When tetragonal BeHgSiGeAs4 (I-4) (1 + 1 superlattice) is calculated with MACE-MPA-0 (machine-learned potential), the atomic volume is 22.6 Å³ per atom.

When tetragonal W8CoNi (P4/n) (2 + 2 superlattice) is calculated with DFT (PBEsol), the total magnetic moment per atom is 0.17 Bohr magnetons per atom.